Calculated properties

Crystal	Symmetry	Case	Method	Remark	Lowest stable charge [e]
hafnia	Pca2<sub>1</sub>	As<sub>i</sub> center	r2SCAN with HSE06 band edges	a lower state may be missing; the guest may have taken a host atom's site	-3
zinc-blende GeSi	F-43m	interstitial Ta	r2SCAN with HSE06 band edges	a lower state may be missing	-1
α-germanium telluride	R3m	B<sub>Ge</sub> center	DD-RSH-CAM	a charge may not be stable; this method missed its lab check	-1
ferroelectric lithium tantalate	-	W<sub>i</sub> center	DD-RSH-CAM	a lower state may be missing; a further charge may be stable; this method missed its lab check	0.00
ordered Sc<sub>0.125</sub>Al<sub>0.875</sub>N	Cm	Ag<sub>Sc</sub> center, an ordered alloy	r2SCAN with HSE06 band edges	-	-2
3C-silicon carbide	-	Rh<sub>Si</sub> center	HSE06	a lower state may be missing; a charge may not be stable; a further charge may be stable	-1
β-Ga2O3	C2/m	B on Ga's site, on the 4i site with 4 O neighbours at a mean 1.85 Å	DD-RSH-CAM	-	0.00
ordered PbZr<sub>0.5</sub>Ti<sub>0.5</sub>O<sub>3</sub>	R3m	N<sub>i</sub> center	r2SCAN with HSE06 band edges	a lower state may be missing; the guest may have taken a host atom's site; a further charge may be stable	-3
sinoite (disilicon dinitride oxide)	-	Zr<sub>Si</sub> center	DD-RSH-CAM	the carriers may be the host's own; a charge may not be stable	-3
bixbyite indium(III) oxide	Ia-3	Ag<sub>In</sub> center, on the 24d site with 6 O neighbours at a mean 2.19 Å	DD-RSH-CAM	-	-1
ordered Hf<sub>0.5</sub>Zr<sub>0.5</sub>O<sub>2</sub>	Cmmm	As<sub>i</sub> center	r2SCAN with HSE06 band edges	a lower state may be missing; the carriers may be the host's own; a charge may not be stable	-5
ceria (cerium dioxide)	-	H<sub>i</sub> center	DD-RSH-CAM	the carriers may be the host's own; a charge may not be stable; not checked against measurements	-1
zinc-blende ZnSe	-	P<sub>Se</sub> center	DD-RSH-CAM	a lower state may be missing; a further charge may be stable; this method missed its lab check	-1
tetragonal magnesium fluoride	-	Mo<sub>Mg</sub> center	HSE06	a charge may not be stable; a further charge may be stable	-2
zinc-blende InSb	F-43m	interstitial Zn	DD-RSH-CAM	a lower state may be missing; a further charge may be stable; this method missed its lab check	0.00
bromellite (beryllium oxide)	-	Cl<sub>i</sub> center	r2SCAN with HSE06 band edges	a lower state may be missing; the guest may have taken a host atom's site	-1
w-aluminum nitride	-	Co<sub>Al</sub> center	HSE06	a charge may not be stable; this method missed its lab check	-2
rhombohedral LAO	-	Ti<sub>i</sub> center	HSE06	a lower state may be missing; a further charge may be stable; this method missed its lab check	0.00
tungstenite (tungsten disulfide)	P6<sub>3</sub>/mmc	Rh<sub>W</sub> center	DD-RSH-CAM	a charge may not be stable; a lower state may be missing	-2
hexagonal lanthana	-	Er<sub>La</sub> center	HSE06	a charge may not be stable; a further charge may be stable	-1
zinc-blende indium phosphide	-	Rh<sub>In</sub> center	HSE06	-	-1
h-boron nitride	P6<sub>3</sub>/mmc	Si<sub>N</sub> center	DD-RSH-CAM	a charge may not be stable; this method missed its lab check	-2
alpha-AlF3	R-3c	Sb on Al's site	HSE06	a charge may not be stable; a further charge may be stable	-3
alpha-Al2O3	R-3c	interstitial Cr	r2SCAN with HSE06 band edges	a lower state may be missing; a further charge may be stable	0.00
anatase titanium dioxide	-	Ru<sub>Ti</sub> center	DD-RSH-CAM	-	-2
silicon carbodiimide nitride	Aea2	Al<sub>i</sub> center	DD-RSH-CAM	a lower state may be missing; the carriers may be the host's own; a charge may not be stable; this method missed its lab check	-4
hexagonal molybdenum ditelluride	-	C<sub>i</sub> center	HSE06	a lower state may be missing; this method missed its lab check	0.00
greenockite (cadmium sulphide)	-	Sb<sub>Cd</sub> center	HSE06	a further charge may be stable	0.00
CuAu-ordered Ga<sub>0.5</sub>Al<sub>0.5</sub>As	-	Co<sub>Al</sub> center, an ordered alloy	r2SCAN with HSE06 band edges	a further charge may be stable; this method missed its lab check	-1
ZrO2	P42/nmc	vanadium (V, which isn't a vacancy) on Zr's site	HSE06	a charge may not be stable; this method missed its lab check	-3
wurtzite indium nitride	P6<sub>3</sub>mc	Fe<sub>In</sub> center	r2SCAN with HSE06 band edges	this method missed its lab check	0.00
zinc-blende indium arsenide	F-43m	Re<sub>In</sub> center	HSE06	this method missed its lab check	0.00